Computed values

With rev-vdW-DF2, we obtain for the surface dissociation step SiH2Cl* + * → SiH2* + Cl* on Si/Ti-terminated Ti5Si3(0001) (remark: the program warned about an electronic state; the barrier may be too low, as DFT didn't follow the whole path) a TS Si···Cl distance (bond cleavage) of 2.87 Å, a ν‡ (magnitude of the imaginary frequency, fixed slab) of 82 cm-1, a Q_ads^TS (Bader, net) of -1.15 e and a zero-point energy correction to the forward activation energy of -0.01 eV.
Calculations on the reaction SiClF2* → SiF2* + Cl* on Mo/Si-terminated tetragonal MoSi2(110) with rev-vdW-DF2 yield a TS Si···Cl distance (bond cleavage) of 3.02 Å, a ν‡ (magnitude of the imaginary frequency, fixed slab) of 52 cm-1, a Q_ads^TS (Bader, net) of -0.61 e and a zero-point energy correction to the forward activation energy of -0.01 eV.
Calculations on SiH3Cl(ads) → SiH3(ads) + Cl(ads) on Si-terminated Mo3Si(110) at an Cl precoverage of 8.9 nm⁻² (periodic surface cell of 1.35 square nanometres) with rev-vdW-DF2 (remark: the saddle has no imaginary mode on a rigid slab; the layer rearranges into a higher form than its reference, and a lower one may exist; DFT didn't follow the whole path) yield a TS Si···Cl distance (bond cleavage) of 2.91 Å, a Q_ads^TS (Bader, net) of -0.49 e and a zero-point energy correction to the forward activation energy of 0.02 eV.
Calculations on SiHCl3* dissociation to SiHCl2* + Cl* on the (10-12) face of Si-terminated TaSi2 carrying 7.9 CH3 per nm² (periodic surface cell of 1.53 square nanometres) with rev-vdW-DF2 (remark: the layer has a lower arrangement that the search missed; the barrier may be too high, as the path starts above the reactants' lowest state; the surface itself rearranges; the layer rearranges into a higher form than its reference, and a lower one may exist; the barrier may be too low, as DFT didn't follow the whole path) yield a TS Si···Cl distance (bond cleavage) of 3.03 Å, a ν‡ (magnitude of the imaginary frequency, fixed slab) of 66 cm-1, a Q_ads^TS (Bader, net) of -0.75 e and a zero-point energy correction to the forward activation energy of -0.07 eV.
Calculations on SiH2Cl2* → SiH2Cl* + Cl* on CsCl-type RuSi(110), Ru/Si termination, 6.2 CO per nm² precoverage (periodic surface cell of 0.97 square nanometres) with rev-vdW-DF2 yield a TS Si···Cl distance (bond cleavage) of 2.45 Å, a ν‡ (magnitude of the imaginary frequency, fixed slab) of 139 cm-1, a Q_ads^TS (Bader, net) of -0.26 e and a zero-point energy correction to the forward activation energy of -0.01 eV.